Calculations on lead at the antimony position in La₃Co₃Sb (space group P6₃/m) (1 in every 4 substituted) with HSE12s (remark: doubtful: the cell isn't fully relaxed) yield a density of states N(E) averaged over approximately EF ± 0.4 eV of 0.633 states/eV per atom, a spin polarization P close to the Fermi level of 2.49 %, a total magnetic moment per cell of 17.28 μB and a maximum site-projected spin moment of 2.424 μB. Calculations on Au substituting for Ge (6-fold site) in Al6Ge5 (space group R-3c) (1 in 20) with HSE yield a calculated HOMO-LUMO gap of 0.000 eV. Calculations on bismuth at the germanium position in alpha-PbO2-type GeO₂ (1 in every 8 substituted) with r²SCAN yield a cell parameter a of 4.428 Å, a b lattice parameter of 5.429 Å, a lattice parameter c of 4.897 Å, an average distance from the impurity site to the 6 nearest atoms of 2.153 Å and a change in average atomic volume of 7.463 %. Calculations on Na₂In₂AsP (space group P1̄) with HSE yield a volume per atom of 26 Å³ per atom. With GGA-PBEsol, we obtain for a neutral manganese vacancy in ZrMnZn₄ (space group F4̄3m) (24-atom simulation cell) a density of states N(E) averaged over approximately EF ± 0.4 eV of 0.482 states/eV per atom, a spin polarization P close to the Fermi level of -44.35 % and a maximum site-projected spin moment of 1.885 μB. Calculations on a neutral tin-on-gold antisite (10-fold site) in Au₂Cu₂Sn (space group I4mm) (25-atom simulation cell, with respect to the elemental phases) with r²SCAN yield a formation enthalpy of 0.5 eV. Calculations on a thin film exposing the (100) face of BaYb₂NiO₅ (thickness ≈ 7 Å, Pt substituted for the outermost Ni) with HSE (remark: 4f moments left out) yield a net magnetic moment μ of 0.1 Bohr magnetons per atom. With PBEsol+D3(BJ), we obtain for Na substituting for Al in NiAs-type AlAs (space group P63/mmc) (4.17% Na) a density of states N(E) averaged over approximately EF ± 0.4 eV of 0.314 states/eV per atom. Calculations on RbKMoCl₄Br₂ (space group C2) with DFT-LDA (remark: doubtful: it includes the strain energy of another functional's geometry) yield an enthalpy of mixing ΔH_mix from the C2/m end members K₂MoCl₄Br₂ and Rb₂MoCl₄Br₂ of 1.995 meV per atom. Calculations on a (010)-oriented Ag₅Sn surface (space group Cmmm) (film thickness 6.0 Å) with GGA-PBEsol (remark: doubtful) yield an electron work function of 4.3 eV. Calculations on a (001)-oriented Sr₂TaN₃ surface (space group C2/c) (film thickness 18.7 Å) with HSE yield a mean nearest-neighbor separation of 2.130 Å, a film thickness (nucleus to nucleus) of 17.56 Å and a smallest interatomic separation of 1.864 Å. With r²SCAN, we obtain for Pt₈PdCu₂ (space group C2/m) a density of states N(E) averaged over approximately EF ± 0.4 eV of 1.103 states/eV per atom.